Crystal, Case, Functional, Distance between Sn and its nearest neighbor Si in the +3 charge state [Å], "Sn off-site displacement, q = +3 [Å]", Distance between Sn and its nearest neighbor Si in the +2 charge state [Å], "Sn off-site displacement, q = +2 [Å]", Distance between Sn and its nearest neighbor Si in the +1 charge state [Å], "Sn off-site displacement, q = +1 [Å]"
β-SiC, Sn(C), DD-RSH-CAM, 2.38, 0.01, 2.33, 0.04, 2.30, 0.05